freestanding (010)-oriented monoclinic HfO2 (P21/c) thin film with a thickness of 6 cation layers, pristine surfaces, 2D lattice optimized, areas of the initial as-cut cell by r2SCAN+rVV10 (remark: not checked against measurements) -> effective coordination number in cation layer 1 (counted from the surface, mean of both faces) 5.3, effective coordination number in cation layer 2 (counted from the surface, mean of both faces) 6.5, effective coordination number in cation layer 3 (counted from the surface, mean of both faces) 6.6
isolated slab with 6 metal-atom layers built from bulk ferroelectric Pca21 Hf0.5Zr0.5O2 in the (010) orientation, P along c, Hf and Zr ordered on alternate planes, F substituted for 1 O per 27 Å² on each face, 2 F per O removed by r2SCAN+rVV10 (remark: not checked against measurements) -> effective coordination number in cation layer 1 (counted from the surface, mean of both faces) 5.8, effective coordination number in cation layer 2 (counted from the surface, mean of both faces) 6.8, effective coordination number in cation layer 3 (counted from the surface, mean of both faces) 6.8
freestanding (-111)-oriented monoclinic ZrO2 (P21/c) thin film with a thickness of 5 cation layers, H2O coverage of 2 per 44 Å² on each side by r2SCAN+rVV10 (remark: not checked against measurements) -> effective coordination number in cation layer 1 (counted from the surface, mean of both faces) 6.5, effective coordination number in cation layer 2 (counted from the surface, mean of both faces) 6.7, effective coordination number in cation layer 3 (counted from the surface, mean of both faces) 6.7